Relaxed structures from a DFT study of an O vacancy near the interface of GeO2 on Ge(001) (model 2)

They can include metastable forms and reference structures, such as a clean host or a free molecule. Learned potentials proposed many of the starting structures, and made any amorphous part.

A reaction's end (Ge124H6O63), relaxed in r2SCAN:
193
Lattice="11.3532 0 0 0 11.3532 0 -0.3471 0.6245 28.2975" pbc="T T T"
O 11.131 2.538 0.064
Ge 4.58 4.33 0.095
O 6.197 8.181 0.093
Ge 7.655 1.688 0.177
O 0.685 8.413 0.177
O 3.97 9.786 0.329
O 9.881 10.187 0.874
O 9.559 4.525 1.021
Ge 5.213 8.971 1.326
Ge 2.912 5.714 1.407
Ge 5.872 2.842 1.544
Ge 11.086 9.034 1.542
Ge 8.411 5.738 1.637
Ge 8.723 11.358 1.622
Ge 0.39 2.458 1.74
Ge 2.256 0.769 1.751
Ge 1.385 4.425 2.841
Ge 4.133 7.292 2.837
Ge 9.824 7.329 2.848
Ge 6.922 10.159 2.804
Ge 4.205 1.653 2.953
Ge 1.306 10.241 3.006
Ge 9.935 1.52 3.114
Ge 6.984 4.4 3.069
Ge 11.274 5.871 4.239
Ge 5.592 0.188 4.34
Ge 2.735 8.707 4.299
Ge 8.339 8.699 4.268
Ge 8.472 3.008 4.412
Ge 2.819 3.119 4.371
Ge 5.561 5.923 4.355
Ge 11.278 0.147 4.566
Ge 1.309 7.285 5.726
Ge 1.405 1.648 5.804
Ge 7.005 1.603 5.789
Ge 4.17 4.516 5.821
Ge 9.906 4.461 5.758
Ge 7.018 7.295 5.776
Ge 4.18 10.104 5.752
Ge 9.765 10.068 5.801
Ge 2.789 0.194 7.19
Ge 8.407 0.178 7.214
Ge -0.039 3.05 7.205
Ge 5.6 3.059 7.192
Ge 2.727 5.907 7.208
Ge 8.459 5.865 7.168
Ge 5.596 8.709 7.197
Ge 11.232 8.67 7.183
Ge 4.184 1.627 8.613
Ge 9.863 1.61 8.599
Ge 1.345 4.464 8.649
Ge 7.03 4.466 8.607
Ge 4.177 7.295 8.625
Ge 9.854 7.257 8.634
Ge 1.329 10.126 8.576
Ge 7.001 10.133 8.641
Ge 5.6 0.235 10.034
Ge 8.447 3.042 10.011
Ge 5.598 5.864 10.047
Ge 2.759 8.73 10.009
Ge 8.416 8.676 10.027
Ge -0.072 11.54 10.026
Ge 2.771 3.037 10.057
Ge -0.076 5.862 10.067
Ge 7.002 1.674 11.45
Ge 1.379 7.294 11.441
Ge 4.189 10.15 11.419
Ge 9.857 10.083 11.421
Ge 1.344 1.611 11.47
Ge 4.197 4.444 11.504
Ge 9.841 4.439 11.466
Ge 6.994 7.292 11.491
Ge -0.065 8.664 12.85
Ge 8.393 11.52 12.753
Ge -0.079 3.045 12.883
Ge 2.805 5.914 12.895
Ge 8.416 5.85 12.89
Ge 5.572 8.75 12.884
Ge 2.808 11.546 12.855
Ge 5.619 3.065 12.98
Ge 9.792 1.532 14.155
Ge 1.397 10.076 14.214
Ge 4.218 1.547 14.347
Ge 1.354 4.508 14.274
Ge 9.886 7.23 14.286
Ge 7.023 10.178 14.274
Ge 4.177 7.367 14.38
Ge 7.028 4.525 14.45
Ge -0.117 11.446 15.48
Ge 8.399 2.891 15.63
Ge 2.752 3.033 15.587
Ge 8.416 8.673 15.611
Ge -0.113 5.806 15.791
Ge 5.946 6.389 15.828
Ge 2.669 8.692 15.817
Ge 5.599 11.445 15.838
O 7.174 7.59 16.32
H 3.568 3.868 16.583
Ge 1.141 1.689 16.788
Ge 10.108 3.945 16.964
Ge 10.124 9.881 17.011
Ge 7.003 1.618 17.164
Ge 1.019 7.435 17.258
Ge 4.027 10.099 17.286
O 5.262 6.205 17.466
O 0.036 2.864 17.564
O -0.099 8.725 17.769
O 5.893 2.759 18.025
H 8.755 7.023 18.204
O 9.818 11.068 18.284
Ge 2.572 0.513 18.366
O 9.188 4.191 18.458
H 9.408 7.194 18.517
O 4.517 8.903 18.545
O 1.621 6.66 18.751
Ge 5.231 7.326 18.823
O 7.27 10.222 18.837
Ge 8.26 11.708 18.83
O 3.329 1.966 19.107
Ge 4.979 2.378 19.468
O 1.606 10.964 19.527
O 6.713 7.666 19.704
O 4.325 6.337 19.967
O 5.68 0.902 20.118
Ge 9.821 4.208 20.078
H 8.514 0.951 20.208
O 10.739 5.695 20.256
Ge 1.132 5.891 20.253
Ge 7.236 9.228 20.271
O 10.802 2.816 20.495
O 1.837 4.279 20.503
O 5.111 3.595 20.694
O 8.384 3.998 21.032
O 8.826 9.077 20.951
Ge 4.969 5.256 21.183
Ge 1.074 11.252 21.159
O 10.713 11.05 21.337
Ge 0.931 3.047 21.398
O 1.673 1.49 21.598
O 1.524 6.881 21.641
O 6.334 9.998 21.577
Ge 5.692 11.607 21.739
O 6.46 5.816 21.89
O 1.759 9.942 22.067
Ge 9.707 9.929 22.21
O 3.964 8.279 22.304
Ge 7.84 4.896 22.416
O 3.806 5.361 22.481
O 4.135 11.321 22.46
O 6.46 1.465 22.706
Ge 2.943 6.863 22.658
Ge 3.319 9.831 22.803
O 9.196 5.891 22.869
O 0.532 3.645 22.989
O 10.376 8.586 23.095
O 8.756 10.949 23.274
O 7.441 3.888 23.772
Ge 9.345 7.356 23.796
O 7.698 7.954 23.966
Ge 6.702 2.371 24.172
O 0.603 11.092 24.21
O 2.594 6.998 24.37
H 1.324 10.457 24.363
O 3.04 9.78 24.552
Ge 0.914 3.287 24.653
O 2.555 2.687 24.765
Ge 8.454 11.218 24.976
O 5.327 2.809 25.14
O 7.843 1.496 25.157
O 10.243 7.078 25.248
O 5.114 8.1 25.339
O -0.149 2.138 25.437
O 0.724 4.822 25.428
Ge 3.366 8.233 25.354
Ge 6.819 8.486 25.388
O 7.132 10.207 25.547
Ge 0.101 11.778 25.728
Ge 3.806 2.739 25.974
O 9.841 11.127 26.047
Ge 10.78 5.711 26.168
O 9.377 4.719 26.521
O 7.538 7.564 26.686
O 2.538 8.193 26.874
O 3.846 1.295 26.974
O 3.503 4.135 26.992
O 1.264 11.361 26.973
H 6.641 1.821 27.204
O 5.356 6.097 27.639
O 0.144 6.412 27.589
Ge 2.669 11.788 27.978
Ge 9.182 3.887 28.059
Ge 6.617 7.232 28.142
Ge 1.327 7.631 28.052

A reaction's end (Ge124H6O63), relaxed in r2SCAN:
193
Lattice="11.3532 0 0 0 11.3532 0 -0.3471 0.6245 28.2975" pbc="T T T"
O 11.097 2.531 0.06
Ge 4.571 4.329 0.08
O 6.181 8.184 0.102
Ge 7.625 1.682 0.164
O 0.653 8.395 0.164
O 3.95 9.782 0.323
O 9.847 10.177 0.862
O 9.526 4.516 1.022
Ge 5.187 8.97 1.329
Ge 2.9 5.701 1.415
Ge 5.844 2.835 1.537
Ge 11.055 9.026 1.528
Ge 8.383 5.731 1.645
Ge 8.691 11.351 1.608
Ge 2.226 0.767 1.749
Ge 0.358 2.455 1.735
Ge 1.353 4.422 2.835
Ge 4.107 7.289 2.838
Ge 9.792 7.329 2.845
Ge 6.887 10.164 2.796
Ge 4.172 1.656 2.95
Ge 1.269 10.235 2.997
Ge 9.899 1.515 3.104
Ge 6.948 4.394 3.067
Ge 11.239 5.869 4.232
Ge 5.554 0.188 4.335
Ge 2.696 8.702 4.291
Ge 8.295 8.699 4.253
Ge 8.434 3.002 4.407
Ge 2.778 3.116 4.366
Ge 5.524 5.918 4.355
Ge 11.236 0.139 4.559
Ge 9.865 4.461 5.748
Ge 1.267 7.284 5.72
Ge 4.136 10.105 5.741
Ge 1.361 1.647 5.794
Ge 6.962 1.602 5.784
Ge 4.123 4.516 5.815
Ge 6.976 7.299 5.767
Ge 9.707 10.068 5.79
Ge 2.741 0.192 7.178
Ge 8.359 0.181 7.214
Ge -0.083 3.051 7.195
Ge 5.549 3.055 7.18
Ge 2.678 5.903 7.205
Ge 8.413 5.868 7.154
Ge 5.549 8.71 7.187
Ge 11.169 8.664 7.161
Ge 1.245 10.138 8.538
Ge 4.133 1.626 8.604
Ge 9.814 1.622 8.595
Ge 1.295 4.459 8.65
Ge 6.975 4.474 8.584
Ge 9.81 7.246 8.629
Ge 4.123 7.302 8.611
Ge 6.947 10.135 8.637
Ge 5.536 0.232 10.032
Ge 8.392 3.063 9.991
Ge 5.543 5.862 10.028
Ge 2.653 8.728 9.95
Ge 8.379 8.683 10.009
Ge -0.118 11.56 10.024
Ge 2.719 3.028 10.056
Ge 11.217 5.841 10.077
Ge 6.955 1.696 11.419
Ge 1.315 7.296 11.424
Ge 6.955 7.29 11.449
Ge 9.811 10.1 11.408
Ge 4.036 10.163 11.352
Ge 1.29 1.624 11.498
Ge 4.138 4.444 11.492
Ge 9.781 4.419 11.494
Ge 5.415 8.722 12.718
Ge 8.342 11.548 12.723
Ge -0.098 8.691 12.838
Ge -0.148 3.018 12.945
Ge 2.722 5.899 12.877
Ge 8.379 5.875 12.898
Ge 2.736 11.548 12.894
Ge 5.572 3.07 12.957
Ge 6.781 10.214 14.029
Ge 9.746 1.457 14.241
Ge 1.263 4.554 14.318
Ge 4.148 7.338 14.298
Ge 9.852 7.291 14.288
Ge 1.337 10.06 14.274
Ge 4.178 1.576 14.353
Ge 6.99 4.513 14.422
Ge 8.145 8.713 15.273
Ge 8.399 2.939 15.632
Ge 2.681 3.045 15.585
Ge 11.136 11.314 15.642
Ge 5.885 6.357 15.764
Ge 2.749 8.685 15.772
Ge 5.606 11.468 15.805
Ge -0.145 5.94 15.887
O 7.095 7.592 16.181
H 8.576 9.739 16.318
H 3.486 3.851 16.613
Ge 1.089 1.671 16.784
Ge 10.092 4.018 16.987
Ge 7.085 1.601 17.149
Ge 1.248 7.459 17.341
Ge 4.049 10.133 17.266
O 5.261 6.228 17.432
O 0.022 2.908 17.518
Ge 10.482 9.862 17.595
H 9.467 8.75 17.846
O 5.959 2.716 18.018
O 0.614 8.971 18.05
Ge 2.586 0.56 18.365
O 9.239 4.233 18.531
O 4.605 8.949 18.51
O 10.1 11.29 18.583
O 1.823 6.491 18.723
Ge 5.342 7.378 18.768
O 7.472 10.341 18.846
Ge 8.435 0.488 18.888
O 3.355 2.04 19.043
Ge 5.011 2.382 19.45
O 6.876 7.746 19.553
O 1.692 11.053 19.602
O 4.483 6.419 19.974
O 5.609 0.869 20.115
Ge 9.985 4.178 20.106
Ge 7.367 9.282 20.226
H 8.486 1.162 20.258
O 10.91 5.667 20.272
Ge 1.307 5.852 20.276
O 11.019 2.792 20.412
O 5.21 3.623 20.643
O 2.025 4.265 20.609
O 8.942 9.108 20.945
Ge 5.136 5.288 21.135
O 8.647 3.882 21.177
Ge 1.181 11.28 21.243
Ge 1.064 3.037 21.44
O 10.822 11.078 21.437
O 6.419 10.008 21.522
O 1.712 6.893 21.62
O 1.811 1.496 21.724
O 6.691 5.816 21.714
Ge 5.764 11.609 21.741
O 1.894 9.948 22.092
Ge 9.784 9.942 22.246
Ge 7.972 4.877 22.428
O 4.107 8.309 22.38
O 4.04 5.405 22.491
O 6.561 1.515 22.628
O 4.302 11.31 22.636
Ge 3.11 6.868 22.669
O 9.291 5.888 22.947
Ge 3.424 9.839 22.887
O 0.526 3.641 22.989
O 10.425 8.593 23.14
O 8.775 10.939 23.276
O 7.388 3.946 23.774
Ge 9.387 7.372 23.847
O 7.731 7.954 23.994
Ge 6.721 2.383 24.134
O 0.635 11.07 24.224
O 2.689 6.953 24.369
H 1.349 10.432 24.397
O 3.052 9.752 24.615
Ge 0.909 3.294 24.656
O 2.551 2.696 24.756
Ge 8.466 11.231 24.972
O 7.865 1.516 25.127
O 5.32 2.744 25.096
O 10.26 7.112 25.319
O -0.145 2.131 25.43
O 0.708 4.827 25.432
O 5.145 8.1 25.382
Ge 3.394 8.197 25.39
Ge 6.847 8.496 25.41
O 7.144 10.222 25.546
Ge 0.11 11.774 25.727
Ge 3.812 2.731 25.954
O 9.849 11.13 26.044
Ge 10.773 5.707 26.196
O 9.36 4.719 26.52
O 7.559 7.584 26.72
O 2.534 8.134 26.89
O 3.835 1.303 26.977
O 3.528 4.143 26.956
O 1.255 11.357 26.986
H 6.613 1.821 27.187
O 5.351 6.101 27.639
O 0.147 6.363 27.633
Ge 2.66 11.794 27.981
Ge 9.15 3.883 28.054
Ge 1.31 7.612 28.072
Ge 6.605 7.238 28.153

A reaction's end (Ge124H6O63), relaxed in r2SCAN:
193
Lattice="11.3532 0 0 0 11.3532 0 -0.3471 0.6245 28.2975" pbc="T T T"
O 11.133 2.535 0.061
Ge 4.582 4.324 0.089
O 6.196 8.175 0.089
Ge 7.657 1.685 0.174
O 0.686 8.411 0.176
O 3.976 9.787 0.325
O 9.883 10.184 0.872
O 9.561 4.52 1.02
Ge 5.215 8.967 1.322
Ge 2.916 5.709 1.404
Ge 5.873 2.838 1.541
Ge 11.088 9.031 1.541
Ge 8.413 5.734 1.635
Ge 8.724 11.354 1.619
Ge 2.259 0.766 1.748
Ge 0.392 2.454 1.736
Ge 1.388 4.421 2.837
Ge 4.136 7.287 2.834
Ge 9.827 7.324 2.845
Ge 6.924 10.154 2.8
Ge 4.208 1.649 2.95
Ge 1.309 10.237 3.003
Ge 9.938 1.516 3.11
Ge 6.986 4.396 3.065
Ge 11.276 5.866 4.234
Ge 5.594 0.182 4.336
Ge 2.737 8.702 4.295
Ge 8.341 8.693 4.263
Ge 8.474 3.004 4.408
Ge 2.821 3.114 4.368
Ge 5.563 5.918 4.352
Ge 11.281 0.143 4.563
Ge 1.311 7.279 5.721
Ge 4.183 10.098 5.749
Ge 1.409 1.643 5.802
Ge 7.008 1.596 5.783
Ge 4.173 4.511 5.816
Ge 9.909 4.456 5.755
Ge 7.021 7.289 5.774
Ge 9.766 10.063 5.795
Ge 2.791 0.188 7.188
Ge 8.41 0.171 7.209
Ge -0.037 3.044 7.201
Ge 5.603 3.052 7.184
Ge 2.729 5.901 7.203
Ge 8.462 5.859 7.167
Ge 5.599 8.703 7.193
Ge 11.232 8.664 7.175
Ge 4.191 1.621 8.61
Ge 9.865 1.601 8.595
Ge 1.348 4.458 8.644
Ge 7.034 4.454 8.602
Ge 4.18 7.288 8.619
Ge 9.857 7.254 8.632
Ge 1.326 10.119 8.568
Ge 7.005 10.127 8.637
Ge 5.607 0.228 10.032
Ge 2.777 3.031 10.05
Ge 8.447 3.028 10.008
Ge 5.602 5.853 10.037
Ge 2.756 8.722 9.997
Ge 8.42 8.674 10.027
Ge -0.073 11.531 10.023
Ge -0.072 5.858 10.062
Ge 1.384 7.288 11.437
Ge 4.184 10.143 11.405
Ge 9.856 10.081 11.428
Ge 1.351 1.601 11.457
Ge 7.01 1.658 11.458
Ge 4.202 4.436 11.499
Ge 9.842 4.432 11.453
Ge 6.996 7.28 11.479
Ge -0.058 8.658 12.845
Ge 2.81 11.537 12.849
Ge 8.394 11.508 12.782
Ge -0.068 3.042 12.86
Ge 8.419 5.842 12.879
Ge 2.813 5.91 12.891
Ge 5.554 8.728 12.859
Ge 5.62 3.054 12.975
Ge 9.82 1.546 14.15
Ge 1.408 10.063 14.214
Ge 4.212 1.541 14.345
Ge 1.363 4.498 14.258
Ge 9.897 7.215 14.271
Ge 6.987 10.135 14.262
Ge 7.025 4.522 14.437
Ge 4.179 7.36 14.386
Ge -0.092 11.433 15.492
Ge 8.4 2.911 15.628
Ge 2.752 3.031 15.584
Ge 8.425 8.637 15.605
Ge -0.094 5.799 15.771
Ge 5.955 6.375 15.826
Ge 2.673 8.688 15.83
Ge 5.59 11.454 15.847
H 8.743 11.678 16.076
H 8.184 11.186 16.168
O 7.222 7.526 16.334
H 3.576 3.873 16.568
Ge 1.146 1.693 16.797
Ge 10.114 3.961 16.954
Ge 10.142 9.85 17.048
Ge 6.983 1.667 17.203
Ge 1.023 7.413 17.265
Ge 4.03 10.104 17.298
O 5.251 6.203 17.457
O 0.015 2.852 17.563
O -0.143 8.644 17.812
O 5.864 2.803 18.054
O 9.831 11.039 18.328
Ge 2.573 0.52 18.382
O 9.201 4.263 18.441
O 4.545 8.905 18.544
O 1.642 6.628 18.742
Ge 5.259 7.324 18.813
O 7.271 10.249 18.833
Ge 8.279 11.726 18.855
O 3.315 1.975 19.135
Ge 4.962 2.4 19.497
O 1.597 10.965 19.533
O 6.763 7.665 19.661
O 4.353 6.354 19.973
O 5.677 0.918 20.12
Ge 9.815 4.246 20.069
H 8.53 0.941 20.247
O 10.733 5.73 20.263
Ge 1.128 5.903 20.258
Ge 7.244 9.234 20.253
O 10.784 2.844 20.486
O 1.825 4.29 20.521
O 5.099 3.604 20.735
O 8.826 9.087 20.949
O 8.368 4.034 21.009
Ge 4.972 5.275 21.201
Ge 1.068 11.258 21.165
Ge 0.909 3.056 21.401
O 10.709 11.06 21.351
O 1.656 1.502 21.595
O 1.526 6.907 21.633
O 6.322 9.99 21.554
Ge 5.698 11.605 21.734
O 6.459 5.835 21.914
O 1.762 9.957 22.079
Ge 9.704 9.93 22.214
O 3.966 8.297 22.312
Ge 7.841 4.905 22.417
O 3.798 5.384 22.488
O 4.144 11.335 22.467
O 6.485 1.45 22.702
Ge 2.937 6.887 22.66
Ge 3.323 9.849 22.814
O 9.201 5.889 22.88
O 0.501 3.637 22.997
O 10.378 8.586 23.092
O 8.75 10.942 23.282
O 7.449 3.88 23.762
Ge 9.348 7.359 23.8
O 7.701 7.96 23.968
Ge 6.705 2.366 24.164
O 0.597 11.1 24.215
O 2.579 7.021 24.37
H 1.32 10.468 24.366
O 3.047 9.797 24.563
Ge 0.906 3.287 24.656
O 2.548 2.689 24.757
Ge 8.45 11.217 24.983
O 5.32 2.805 25.119
O 7.84 1.496 25.162
O 10.245 7.084 25.253
O 5.113 8.097 25.337
O 0.725 4.825 25.428
Ge 3.366 8.244 25.358
Ge 6.818 8.486 25.389
O -0.151 2.141 25.454
O 7.128 10.206 25.554
Ge 0.096 11.78 25.737
Ge 3.804 2.736 25.962
O 9.837 11.128 26.055
Ge 10.781 5.714 26.168
O 9.379 4.72 26.52
O 7.539 7.559 26.684
O 2.543 8.196 26.88
O 3.845 1.292 26.962
O 3.507 4.131 26.984
O 1.262 11.357 26.978
H 6.64 1.819 27.201
O 5.36 6.089 27.636
O 0.147 6.41 27.591
Ge 2.672 11.787 27.974
Ge 9.184 3.884 28.055
Ge 6.618 7.227 28.14
Ge 1.33 7.63 28.053

A reaction's end (Ge124H6O63), relaxed in r2SCAN:
193
Lattice="11.3532 0 0 0 11.3532 0 -0.3471 0.6245 28.2975" pbc="T T T"
O 11.113 2.523 0.067
Ge 4.567 4.328 0.094
O 6.192 8.18 0.112
Ge 7.636 1.679 0.176
O 0.656 8.394 0.165
O 3.956 9.781 0.333
O 9.862 10.181 0.874
O 9.541 4.513 1.024
Ge 5.199 8.971 1.333
Ge 2.902 5.716 1.407
Ge 5.857 2.839 1.543
Ge 11.069 9.025 1.534
Ge 8.395 5.729 1.639
Ge 8.707 11.354 1.622
Ge 2.242 0.766 1.749
Ge 0.376 2.455 1.74
Ge 1.37 4.428 2.835
Ge 4.118 7.292 2.841
Ge 9.806 7.326 2.846
Ge 6.906 10.161 2.806
Ge 4.188 1.654 2.952
Ge 1.288 10.237 3
Ge 9.92 1.519 3.113
Ge 6.966 4.396 3.07
Ge 11.257 5.871 4.235
Ge 5.574 0.19 4.34
Ge 2.716 8.708 4.298
Ge 8.32 8.698 4.264
Ge 8.456 3.007 4.412
Ge 2.801 3.122 4.367
Ge 5.544 5.922 4.355
Ge 11.262 0.145 4.564
Ge 1.288 7.287 5.724
Ge 4.16 10.108 5.749
Ge 6.986 1.604 5.787
Ge 1.387 1.652 5.8
Ge 4.149 4.519 5.819
Ge 9.888 4.465 5.755
Ge 6.998 7.297 5.774
Ge 9.742 10.071 5.797
Ge 2.771 0.201 7.186
Ge 8.386 0.181 7.213
Ge -0.058 3.055 7.201
Ge 5.581 3.061 7.186
Ge 2.705 5.912 7.206
Ge 8.439 5.87 7.165
Ge 5.575 8.712 7.194
Ge 11.207 8.674 7.176
Ge 4.168 1.633 8.611
Ge 9.84 1.618 8.594
Ge 1.322 4.471 8.649
Ge 7.009 4.468 8.6
Ge 4.154 7.302 8.621
Ge 9.828 7.266 8.631
Ge 1.299 10.139 8.563
Ge 6.976 10.138 8.64
Ge 5.578 0.238 10.036
Ge 8.423 3.047 10.006
Ge 5.575 5.864 10.037
Ge 2.725 8.744 9.989
Ge 8.392 8.686 10.03
Ge -0.092 11.555 10.023
Ge 2.756 3.045 10.05
Ge -0.105 5.873 10.062
Ge 6.987 1.676 11.449
Ge 1.35 7.314 11.424
Ge 9.83 10.104 11.42
Ge 4.143 10.159 11.409
Ge 1.329 1.626 11.462
Ge 4.178 4.45 11.502
Ge 9.819 4.444 11.462
Ge 6.965 7.292 11.48
Ge -0.081 8.695 12.841
Ge 8.383 11.539 12.773
Ge -0.091 3.055 12.874
Ge 8.377 5.845 12.889
Ge 2.769 5.932 12.871
Ge 5.517 8.74 12.852
Ge 2.782 11.568 12.865
Ge 5.596 3.059 12.973
Ge 9.758 1.595 14.17
Ge 1.379 10.083 14.235
Ge 6.902 10.237 14.224
Ge 1.329 4.544 14.265
Ge 9.912 7.211 14.257
Ge 4.189 1.568 14.365
Ge 6.989 4.512 14.45
Ge 4.116 7.373 14.369
Ge 8.246 8.584 15.372
Ge -0.065 11.569 15.463
Ge 2.772 3.117 15.577
Ge 8.385 2.939 15.653
Ge -0.109 5.844 15.816
Ge 5.845 6.325 15.8
Ge 2.654 8.716 15.843
Ge 5.573 11.49 15.86
O 7.127 7.505 16.202
H 8.357 11.575 16.361
H 3.609 3.961 16.546
H 8.952 9.339 16.679
Ge 1.197 1.785 16.816
Ge 10.097 3.997 16.971
Ge 7.27 1.38 17.085
Ge 1.006 7.481 17.295
Ge 4.027 10.126 17.291
Ge 10.37 10.195 17.252
O 5.222 6.215 17.461
O 0.033 2.918 17.565
O -0.154 8.739 17.834
O 5.926 2.611 17.906
Ge 2.601 0.555 18.392
O 9.217 4.31 18.47
O 4.562 8.931 18.532
O 9.969 11.191 18.607
O 1.62 6.685 18.765
Ge 5.265 7.347 18.814
O 7.437 10.242 18.898
Ge 8.322 0.444 19.033
O 3.379 1.947 19.181
Ge 5.078 2.359 19.381
O 1.544 11.008 19.484
O 6.786 7.676 19.631
O 4.367 6.376 19.975
O 5.737 0.887 20.117
Ge 9.849 4.24 20.091
O 10.76 5.725 20.309
Ge 1.152 5.904 20.274
Ge 7.3 9.212 20.292
H 8.5 0.924 20.469
O 10.83 2.832 20.459
O 1.856 4.285 20.484
O 5.201 3.601 20.609
O 8.851 8.995 21.045
O 8.432 3.988 21.061
Ge 5.022 5.238 21.139
Ge 1.078 11.248 21.149
Ge 0.955 3.046 21.376
O 10.729 11.037 21.397
O 1.677 1.483 21.599
O 6.352 9.974 21.572
O 1.578 6.877 21.659
Ge 5.716 11.593 21.73
O 6.502 5.829 21.855
O 1.803 9.924 22.004
O 4.01 8.261 22.315
Ge 9.733 9.905 22.262
Ge 7.858 4.9 22.424
O 3.86 5.324 22.445
O 4.164 11.302 22.465
O 6.471 1.442 22.723
Ge 3.011 6.83 22.656
Ge 3.341 9.812 22.786
O 9.21 5.884 22.915
O 0.553 3.65 22.967
O 10.411 8.583 23.171
O 8.76 10.935 23.297
O 7.416 3.897 23.77
Ge 9.354 7.353 23.835
O 7.707 7.96 23.991
Ge 6.705 2.368 24.174
O 0.621 11.065 24.205
O 2.664 6.938 24.372
H 1.34 10.428 24.369
O 3.02 9.746 24.529
Ge 0.923 3.283 24.631
O 2.565 2.69 24.754
Ge 8.46 11.226 24.993
O 7.856 1.508 25.165
O 5.338 2.798 25.162
O 10.23 7.073 25.301
Ge 3.371 8.215 25.349
O -0.135 2.126 25.409
O 0.714 4.814 25.412
O 5.12 8.127 25.373
Ge 6.828 8.498 25.408
O 7.143 10.216 25.579
Ge 0.113 11.768 25.713
Ge 3.807 2.738 25.973
O 9.854 11.131 26.054
Ge 10.779 5.688 26.181
O 9.371 4.697 26.524
O 7.537 7.566 26.706
O 2.511 8.186 26.854
O 3.84 1.298 26.981
O 3.494 4.133 26.992
O 1.264 11.355 26.972
H 6.622 1.808 27.205
O 5.34 6.099 27.641
O 0.16 6.366 27.607
Ge 1.317 7.621 28.044
Ge 2.662 11.786 27.977
Ge 9.164 3.873 28.061
Ge 6.603 7.229 28.149
